Simulation summary

Crystal	Symmetry	Method	Result
In3Al2BN6	P31m	PBE	min. optical phonon freq. at Γ (imag. as negative) 136.8 cm^-1
cubic LaOF	F-43m	PBEsol	min. optical phonon freq. at Γ (imag. as negative) 236.4 cm^-1; ε∞ (isotropic average) 3.819; static refractive index n(0) averaged over directions 1.954; linear birefringence (e-ray index minus o-ray index) 0.000